{"compound": "β-Si3N4(0001) with 6.0 OH/nm² and 6.0 NH/nm²", "system": "ethanol adsorbed, slab cell with a surface area of 1.50 nm²", "method": "r2SCAN+rVV10", "remark": "the slab has a lower form", "minimum O(molecule)–H(surface) distance [Å]": 1.71, "minimum H(molecule)–O(surface) distance [Å]": 1.89, "sum of the Bader net atomic charges over the adsorbed molecule [e]": 0.04}
{"compound": "methylated a-SiO2 slab modeling SiOCH, bearing 2.8 Si-CH3 groups and 1.4 OH groups per nm²", "system": "tris(tert-butoxy)(hydroxy)silane adsorbed, slab cell with a surface area of 1.45 nm²", "method": "r2SCAN+rVV10", "remark": "one patch of a glass that a learned potential made; the slab may have a lower form", "minimum O(molecule)–H(surface) distance [Å]": 1.70, "minimum H(molecule)–O(surface) distance [Å]": 1.88, "sum of the Bader net atomic charges over the adsorbed molecule [e]": 0.03}